single Cu adatom at a close-packed step of Pt(100) by transition-state theory on RPBE with r2SCAN+rVV10's prefactor (remark: the same calculation in r2SCAN+rVV10 missed its lab check on barriers) -> hop frequency per pathway for crossing the descending step at 25 °C 9.7 s⁻¹, hop frequency per pathway for crossing the descending step at 100 °C 2100 s⁻¹, hop frequency per pathway for crossing the descending step at 250 °C 950000 s⁻¹, hop frequency per pathway for crossing the descending step at 400 °C 2.8e+07 s⁻¹